At the r2SCAN level, Au₇Ca₃Si₄ in Imm2 shows a spectral extent of optical hyperbolicity of 0.00 eV and a mean imaginary part of the interband dielectric function from 800 to 2500 nm of 30.